* La6Pt3Ag in P21/m: DFT-r2SCAN shortest La–Pt bond length 2.90 Å, shortest La–Ag bond length 3.23 Å
* tetragonal IrRuSi₂Yb in I4̄m2, #119: DFT-r2SCAN shortest Ir–Si bond length 2.37 Å, shortest Ru–Si bond length 2.37 Å, shortest Yb–Si bond length 3.17 Å
* CsYFe2Cl8 in P-1: r2SCAN+U+rVV10 shortest Fe–Cl bond length 2.23 Å, shortest Y–Cl bond length 2.64 Å, shortest Cs–Cl bond length 3.67 Å
* Ag2TiI6O18 in R-3: DFT-r2SCAN shortest I–O bond length 1.81 Å, shortest Ti–O bond length 1.96 Å, shortest Ag–O bond length 2.51 Å
* monoclinic Ag₅FS₂ in Cm, #8: DFT-r2SCAN shortest Ag–F bond length 2.36 Å, shortest Ag–S bond length 2.46 Å
* monoclinic F₄NaPd in P2₁/c, #14: DFT-r2SCAN shortest Pd–F bond length 1.93 Å, shortest Na–F bond length 2.24 Å
* monoclinic C₃H₅KO₄ in P2₁/c, #14: r2SCAN+rVV10 shortest H–O bond length 0.98 Å, shortest H–C bond length 1.09 Å, shortest C–O bond length 1.25 Å, shortest K–O bond length 2.67 Å
* hexagonal AgAuCa₂P₂ in P6̄m2, #187: DFT-r2SCAN shortest Ag–P bond length 2.48 Å, shortest Au–P bond length 2.48 Å, shortest Ca–Au bond length 3.16 Å
* trigonal NiO₆U₂ in P321, #150: r2SCAN+U shortest Ni–O bond length 2.07 Å, shortest U–O bond length 2.12 Å
* cubic Ag₄AlLa in F4̄3m, #216: DFT-r2SCAN nearest-neighbour Ag–Ag distance 2.78 Å, shortest Ag–Al bond length 3.27 Å, shortest La–Ag bond length 3.28 Å
* monoclinic Mn₂PdTe₄ in C2/m, #12: DFT-r2SCAN shortest Pd–Te bond length 2.72 Å, shortest Mn–Te bond length 2.73 Å
* NiGe in C2/m: DFT-r2SCAN shortest Ni–Ge bond length 2.37 Å